DFT results

Task: estimate the HSE06 hybrid DFT result for PdSiGe$_{2}$P$_{2}$ [P1, triclinic].
Answer: E$_{mix}$ (ref. PdSi$_{3}$P$_{2}$ and PdGe$_{3}$P$_{2}$, both P1) 12.92 meV per atom